DFT results

When an O vacancy near the interface of SiO2 on the ±c polar faces of 4H-SiC (5.2 Å into the amorphous SiO2 from interface 1, the Si face, (0001), of 4H-SiC against SiO2, total charge 0, reaction: Si-Si + a free H atom → Si• + H-Si, or a bridge of H) is calculated with LC-ωPBE (remark: one path at one site in one model; not checked against measurements), the energy of reaction (final minus initial state) is -2.11 eV.
We ran HISS on an As dangling bond (backed by one As, one Ga and one In) near the interface of Al2O3 on As-terminated In0.5Ga0.5As(001) (1.3 Å into the In0.5Ga0.5As from interface 1, the upper As-terminated (001) face of In0.5Ga0.5As against Al2O3, total charge 0, reaction: among the atoms of As• + HCl, a step that breaks Al-O and Cl-H and forms As-H, Al-Cl, O-Al, O-Al, Al-O and Al-Cl) (remark: one path at one site in one model; may include a change elsewhere in the stack; not checked against measurements) and found that its energy of reaction (final minus initial state) is -2.15 eV.
When an O vacancy near the interface of amorphous Al2O3 on amorphous SiO2 (6.1 Å into the amorphous SiO2 from interface 1, total charge 0, reaction: among the atoms of Si-Si + H2O, a step that breaks O-H and forms Si-H) is calculated with HISS (remark: one path at one site in one model; may include a change elsewhere in the stack; the start is hardly a minimum; not checked against measurements), the energy of reaction (final minus initial state) is -3.74 eV.
When an As(Ga)3 dangling-bond defect near the GaAs(110)/HfO2 interface (1.2 Å into the GaAs from interface 2, the lower (110) face of GaAs against HfO2, total charge 0, reaction: As• + H2O → As-OH + H) is calculated with RPBE (remark: one path at one site in one model; the released atom ends up bonded, not free; an end point may not be fully relaxed; the end is hardly a minimum; the path dips below its start; not checked against measurements), the energy of reaction (final minus initial state) is 1.86 eV.
When a Si dangling bond (backed by two Si and one Ge, a centre of the Pb family) near the interface of SiO2 on Si0.5Ge0.5(001) strained to Si (0.9 Å into the Si0.5Ge0.5 from interface 1, total charge 0, reaction: Si• + HF → Si-F + H) is calculated with DFT-HSE06 (remark: one path at one site in one model; the released atom ends up bonded, not free; an end point may not be fully relaxed; the path dips below its end; not checked against measurements), the energy of reaction (final minus initial state) is 0.03 eV.
We ran DFT-HSE06 on the •As(Ga2As) dangling bond near the Al2O3/GaAs(001) interface with As termination (1.6 Å into the GaAs from interface 2, the lower As-terminated (001) face of GaAs against Al2O3, total charge 0, reaction: As• + NH3 → As-NH2 + H) (remark: one path at one site in one model; the released atom ends up bonded, not free; an end point may not be fully relaxed; the path dips below its start; the reactants have a lower arrangement; not checked against measurements) and found that its energy of reaction (final minus initial state) is -0.58 eV.
When an O vacancy near the interface of amorphous ZrO2 on amorphous Al2O3 (0.6 Å into the amorphous ZrO2 from interface 1, total charge 0, reaction: the O vacancy + H2 → 2 H on its cations) is calculated with RPBE (remark: one path at one site in one model; the H2 is bound to the site; an end point may not be fully relaxed; the start is hardly a minimum; not checked against measurements), the energy of reaction (final minus initial state) is -0.96 eV.
When an O vacancy near the o-Hf0.5Zr0.5O2(100)/a-Al2O3 interface (0.8 Å into the orthorhombic Hf0.5Zr0.5O2 from interface 1, total charge +1, reaction: H in the O vacancy → the vacancy + H on a nearby anion) is calculated with DFT-r2SCAN (remark: one path at one site in one model; the products have a lower arrangement; not checked against measurements), the energy of reaction (final minus initial state) is 3.32 eV.
When a threefold-coordinated Si atom with one dangling bond and three O neighbours, near the interface between SiO2 and Si(001) (3.1 Å into the amorphous SiO2 from interface 1, total charge 0, reaction: Si-Cl + H2O → Si-OH + HCl) is calculated with DFT-r2SCAN (remark: one path at one site in one model; the reactants have a lower arrangement; the products have a lower arrangement; not checked against measurements), the energy of reaction (final minus initial state) is -0.61 eV.
We ran RPBE on a dangling bond on a Ge atom back-bonded to two Ge and one Si, near the interface between SiO2 and unstrained Si0.25Ge0.75(001) (0.5 Å into the Si0.25Ge0.75 from interface 2, total charge 0, reaction: Ge• + H2O → Ge-OH + H) (remark: one path at one site in one model; the released atom ends up bonded, not free; an end point may not be fully relaxed; the path dips below its end; not checked against measurements) and found that its energy of reaction (final minus initial state) is 1.69 eV.
When a native O atom near the interface of Si4O5N2 on Si(001) (0.6 Å into the Si from interface 2, total charge +1, reaction: H in a bond of the channel → H on the interface's O) is calculated with HISS (remark: one path at one site in one model; an end point may not be fully relaxed; the path dips below its end; the reactants have a lower arrangement; not checked against measurements), the energy of reaction (final minus initial state) is 0.14 eV.
When V_N near the interfaces of Si3N4 on polar-terminated Al0.25Ga0.75N (2.3 Å into the amorphous Si3N4 from interface 2, the N face, (000-1), of Al0.25Ga0.75N against Si3N4, total charge +2, reaction: H in the N vacancy → the vacancy + H on a nearby anion) is calculated with DFT-HSE06 (remark: one path at one site in one model; not checked against measurements), the energy of reaction (final minus initial state) is 2.15 eV.